DFT results

Crystal; Symmetry; Functional; Largest lasting magnetic moment of any d shell in the paramagnetic regime [μB]; Highest instantaneous on-site magnetic moment of the d electrons [μB]; Mass enhancement m*/m
Y2Fe3Si; P63/mmc; PBEsol+DMFT; 1.183; 2.077; 2.838
TiF (titanium monofluoride); R-3m; PBEsol+DMFT; 0.079; 1.552; 1.245